Calculated properties

Q: What does RPBE give for the (100) surface of LaMgCo4 in F-43m?
A: The non-dissociative N$_{2}$ adsorption energy with the RPBE functional is -0.80 eV.

Q: What does RPBE give for a (10-11) slab of Ca$_{2}$Fe$_{9}$Al$_{8}$ in R-3m, #166?
A: The non-dissociative N$_{2}$ adsorption energy with the RPBE functional is -0.78 eV.